First-principles data

rev-vdW-DF2 predicts that Al(CH3)3 adsorbed on Al/Co-terminated CoAl(110) precovered with 3.3 PF3 per nm² (0.91 nm² cell) (remark: it may split as it lands) has a d(Al_ads–Co_surf), shortest of 2.37 angstrom, a shortest Al-Al bond length at the adsorbate/surface interface of 2.64 angstrom, a d(C_ads–Co_surf), shortest of 2.12 angstrom and a d<sub>max</sub>(Al-C) within the adsorbate of 2.19 angstrom.